Simulation summary

1. free-standing Hf0.5Zr0.5O2 slab (parent phase: polar orthorhombic Pca21, orientation: (011), cation layers: 4), polar axis c, Hf and Zr in alternate planes, bare: HSE06 on r2SCAN+rVV10 geometries (remark: not checked against measurements; it may have no barrier to the lower form; only metastable; the k-mesh can miss a band edge) electron affinity (from the bulk band edge, polarization's positive face) 1.24 eV, electron affinity (from the bulk band edge, polarization's negative face) 1.78 eV
2. free-standing HfO2 slab (parent phase: polar orthorhombic Pca21, orientation: (111), cation layers: 8), polar axis c, with 1 × (OH⁻ added on the positive face and H⁺ added on the negative face) per 45 Å² cell: one-shot HSE06 on r2SCAN+rVV10 orbitals and geometries (remark: not checked against measurements; sensitive to the arrangement of H; the k-mesh can miss a band edge) electron affinity (from the bulk band edge, polarization's positive face) 1.65 eV, electron affinity (from the bulk band edge, polarization's negative face) 0.94 eV